{"compound": "orthorhombic ordered Hg0.5Zn0.5S0.5Se0.5(110)", "space_group": "P222_1, orthorhombic", "system": "thickness t = 12.2 Å", "method": "r2SCAN", "E_surf [J/m²]": 0.27}
{"compound": "LaIrSbO", "space_group": "P4/nmm", "system": "(100) surface, 6.3 Å film", "method": "SevenNet-l3i5 (machine-learned potential)", "E_surf [J/m²]": 0.86}